Calculations on an O vacancy close to the o-HfO2(100)/a-SiO2 heterointerface (mixed Hf/Si coordination (1 Hf, 1 Si), 0.6 Å inside a-SiO2 from interface 1) with DFT-r2SCAN (remark: one site in one model; a metastable level in HSE06; the carrier is trapped on other atoms nearby; not converged with the cell's size; the same calculation in HSE06 missed its lab check) yield a transition level above valence band of orthorhombic HfO2 (-1/-2) of 4.37 eV.